## GaVC₂ [P3m1, trigonal], +2% biaxial strain in the (0001) plane
GGA-PBE results
energy difference ΔE with respect to the unstrained lattice: 7.416 meV per atom
average in-plane stress (tensile positive): 5.397 GPa

## MgZn₂Se₃ [P3m1, trigonal]
GGA-PBEsol results
remark: without LO-TO splitting
highest-frequency Γ mode without LO–TO splitting: 333 1/cm